Calculated properties

orthorhombic Ba$_{2}$HfTiRh$_{2}$P$_{4}$ (C222) | HSE06 hybrid DFT | electronic density of states near the Fermi level (within about 0.2 eV): 0.309 states/eV per atom
trigonal TiPtS$_{3}$Se (P3m1), (0001) plane strained biaxially by +1.6% | rVV10 | electronic density of states near the Fermi level (within about 0.2 eV): 0.347 states/eV per atom | elastic strain energy: 4.898 meV atom⁻¹ | direction-averaged in-plane stress σ$_{ip}$ (positive for tension): 2.363 GPa
cubic Ca$_{2}$CuSi (Fm-3m) | vdW-DF-cx | electronic density of states near the Fermi level (within about 0.2 eV): 0.451 states/eV per atom | average band velocity magnitude at E$_{F}$: 5.100 10⁵ m/s
trigonal Rh$_{3}$As$_{2}$ (P-3m1) | HSE06 hybrid DFT | electronic density of states near the Fermi level (within about 0.2 eV): 0.797 states/eV per atom